Calculated properties

## KAgCrO4 (Imma)
r2SCAN+U results
mass per unit volume: 3.98 g/cm3
energy above the convex hull of competing phases: 67 meV per atom

## ZnMnN2 (I-42d, no. 122)
r²SCAN results
mass per unit volume: 5.48 g/cm3
energy above the convex hull of competing phases: 82 meV per atom
cohesive energy: 3.79 eV per atom
electronic DOS g(E_F): 0.35 per eV per atom

## BeS2O7 (P-421m)
r2SCAN+rVV10 results
mass per unit volume: 2.64 g/cm3
energy above the convex hull of competing phases: 50 meV per atom
cohesive energy: 4.62 eV per atom

## CsLu2Se6 (Immm, no. 71)
r2SCAN+rVV10 results
mass per unit volume: 6.37 g/cm3
energy above the convex hull of competing phases: 135 meV per atom
cohesive energy: 4.25 eV per atom
electronic DOS g(E_F): 0.43 per eV per atom

## yttrium oxytelluride (I4/mmm, no. 139)
r²SCAN results
mass per unit volume: 5.84 g/cm3
energy above the convex hull of competing phases: -108 meV per atom
cohesive energy: 6.49 eV per atom

## glaserite-type thallous molybdate
r²SCAN results
mass per unit volume: 6.83 g/cm3
energy above the convex hull of competing phases: 9 meV per atom
cohesive energy: 4.69 eV per atom

## LiCrS2 (P-3m1, no. 164)
r2SCAN+rVV10 results
mass per unit volume: 3.30 g/cm3
energy above the convex hull of competing phases: -81 meV per atom
cohesive energy: 4.19 eV per atom
measured: density = 3.26 g/cm³ (ordered NiAs type, X-ray density, X-ray diffraction)

## RhBi3 (Pnma, no. 62)
r2SCAN+D4 results
mass per unit volume: 11.19 g/cm3
energy above the convex hull of competing phases: 49 meV per atom
electronic DOS g(E_F): 0.53 per eV per atom
measured: density = 11.34 g/cm³ (powder, 293 K, annealed at 250 C, immersion in CCl4)

## LiCo4GaSe6 (P63)
r²SCAN results
mass per unit volume: 4.95 g/cm3
energy above the convex hull of competing phases: 21 meV per atom
cohesive energy: 3.74 eV per atom

## alpha-titanium nitride bromide (Pmmn, no. 59)
r²SCAN results
mass per unit volume: 4.12 g/cm3

## Cu2VO3(PO4) (Cm, no. 8)
r²SCAN results
mass per unit volume: 4.04 g/cm3
cohesive energy: 5.09 eV per atom

## potassium hexabromohafnate (P21/c, no. 14)
r²SCAN results
mass per unit volume: 4.01 g/cm3
energy above the convex hull of competing phases: -60 meV per atom
cohesive energy: 3.63 eV per atom

## Li4NiFeO6 (C2, no. 5)
r2SCAN+U results
mass per unit volume: 4.13 g/cm3

## V2Mo2O11 (C2/m, no. 12)
r2SCAN+rVV10 results
mass per unit volume: 3.93 g/cm3
energy above the convex hull of competing phases: 32 meV per atom
cohesive energy: 5.80 eV per atom

## SrSnSe2 (P21/m, no. 11)
vdW-DF-cx results
mass per unit volume: 5.26 g/cm3
energy above the convex hull of competing phases: 8 meV per atom

## Rh14B5 (Cm)
r²SCAN results
mass per unit volume: 10.94 g/cm3
energy above the convex hull of competing phases: 45 meV per atom
cohesive energy: 5.84 eV per atom
electronic DOS g(E_F): 1.08 per eV per atom

## LuRu2C2 (R-3m, no. 166), no spin
r²SCAN results
mass per unit volume: 10.49 g/cm3
cohesive energy: 6.56 eV per atom
electronic DOS g(E_F): 0.526 per eV per atom

## KMn3O6 (P2/m, no. 10)
r²SCAN results
mass per unit volume: 3.85 g/cm3
energy above the convex hull of competing phases: 56 meV per atom
cohesive energy: 4.79 eV per atom

## Sr2BN2F (Pnma, no. 62)
r²SCAN results
mass per unit volume: 3.94 g/cm3
energy above the convex hull of competing phases: -18 meV per atom
cohesive energy: 5.42 eV per atom
measured: Sr2BN2F (orthorhombic): density = 3.933 g/cm³ (X-ray density)

## Ta8NiSe (P4/nmm, no. 129)
r2SCAN+rVV10 results
mass per unit volume: 15.08 g/cm3
energy above the convex hull of competing phases: 51 meV per atom
cohesive energy: 7.63 eV per atom
electronic DOS g(E_F): 0.87 per eV per atom

## MgPt(CN)2 (I4/mmm, no. 139)
r²SCAN results
mass per unit volume: 4.71 g/cm3
energy above the convex hull of competing phases: 421 meV per atom
cohesive energy: 5.45 eV per atom

## Tl2Sr2SnS4 (P-3m1, no. 164)
r2SCAN+rVV10 results
mass per unit volume: 5.53 g/cm3
energy above the convex hull of competing phases: 49 meV per atom
cohesive energy: 4.02 eV per atom

## PbHgF4 (I41/amd, no. 141)
r2SCAN+rVV10 results
mass per unit volume: 8.69 g/cm3
energy above the convex hull of competing phases: 5 meV per atom
cohesive energy: 3.35 eV per atom

## Li5Pt2H12 (R-3m, no. 166)
r²SCAN results
mass per unit volume: 4.16 g/cm3
energy above the convex hull of competing phases: 46 meV per atom
cohesive energy: 2.88 eV per atom
electronic DOS g(E_F): 0.09 per eV per atom